formula & space group & theory & remark & energy of mixing from Ta3Ag and Hf3Ag in the Pm-3n structure [meV/atom] \\
\hline
Hf2TaAg & Ama2, No. 40 & HSE06 & doubtful: it includes the strain energy of another functional's geometry & -9.583 \\